Calculated properties

Bi2GeTe4 (space group I-4m2) by PET-OMAD-S (machine-learned potential) → lowest ω_opt(Γ) (< 0 if imaginary) -86.27 cm⁻¹